Calculated properties

Formula	System	Functional	Remark	Result
(001)-oriented polar orthorhombic ZrO2 (space group Pca2_1) between short-circuited (111)-oriented platinum electrodes	8 cation planes thick, fcc Pt strained to fit the film, abrupt single-domain model, polarization counted from cubic fluorite, at the interface that the polarization points toward	r2SCAN+rVV10	not checked against measurements; the electrode is strained by up to 5.3%; an electrode reconstructed	density of atomic contacts across the interface between film-side O and electrode-side Pt 7.5 per nm²; shortest distance from a film oxygen atom to an electrode platinum atom 2.17 Å; mean interfacial bond length between film O and electrode Pt 2.18 Å; density of atomic contacts across the interface between film-side Zr and electrode-side Pt 30.0 per nm²; shortest distance from a film zirconium atom to an electrode platinum atom 2.93 Å; mean interfacial bond length between film Zr and electrode Pt 3.02 Å
a shorted capacitor of tetragonal (P4mm) PbTiO3 (001) between Pt(001) electrodes	17 cation planes thick, ending in PbO, fcc Pt strained to fit the film, abrupt single-domain model, with Ca in place of all the outermost cations at its top interface, polarized toward the top interface, at the interface that the polarization points away from	r2SCAN+rVV10	not checked against measurements	density of atomic contacts across the interface between film-side O and electrode-side Pt 6.6 per nm²; shortest distance from a film oxygen atom to an electrode platinum atom 2.04 Å; mean interfacial bond length between film O and electrode Pt 2.04 Å; density of atomic contacts across the interface between film-side Pb and electrode-side Pt 6.6 per nm²; shortest distance from a film lead atom to an electrode platinum atom 2.73 Å; mean interfacial bond length between film Pb and electrode Pt 2.73 Å
Pca2_1 HfO2(111) ferroelectric capacitor with Pt(111) electrodes under short-circuit boundary conditions	6 cation planes thick, fcc Pt strained to fit the film, abrupt single-domain model, polarization counted from cubic fluorite, at the interface that the polarization points toward	r2SCAN+rVV10	not checked against measurements; an electrode reconstructed	density of atomic contacts across the interface between film-side O and electrode-side Pt 4.5 per nm²; shortest distance from a film oxygen atom to an electrode platinum atom 2.06 Å; mean interfacial bond length between film O and electrode Pt 2.06 Å; density of atomic contacts across the interface between film-side Hf and electrode-side Pt 29.0 per nm²; shortest distance from a film hafnium atom to an electrode platinum atom 2.83 Å; mean interfacial bond length between film Hf and electrode Pt 3.30 Å
short-circuited Pt(001)/BaTiO3(001)/Pt(001) capacitor with a tetragonal P4mm film	17 cation planes thick, ending in BaO, at -1% biaxial strain, fcc Pt strained to fit the film, abrupt single-domain model, at the interface that the polarization points away from	r2SCAN+rVV10	not checked against measurements	density of atomic contacts across the interface between film-side O and electrode-side Pt 6.5 per nm²; shortest distance from a film oxygen atom to an electrode platinum atom 2.08 Å; mean interfacial bond length between film O and electrode Pt 2.08 Å; density of atomic contacts across the interface between film-side Ba and electrode-side Pt 32.4 per nm²; shortest distance from a film barium atom to an electrode platinum atom 2.92 Å; mean interfacial bond length between film Ba and electrode Pt 3.56 Å